Calculated properties

r²SCAN run on Pb2CaTeO6 (P-3) finished: density = 5.83 g/cm³, energy above competing phases = 260 meV/atom, cohesive energy = 4.17 eV/atom [measured: Pb2CaTeO6 (monoclinic): density 7.888 g/cm³ (X-ray density)]